First-principles data

Formula	Symmetry	System	Theory	Theoretical lowest direct bandgap [eV]
Mg₂STe(110) surface	No. 122	10.7 Å thick	HISS	3.768